First-principles data

GGA-PBE predicts that orthorhombic CsMgAlF6 [Imma] has a ΔEf of -3.44 eV atom⁻¹.

GGA-PBE predicts that RuRh3Pd6 [P3m1] has a net magnetization of 0.00 Bohr magnetons per atom.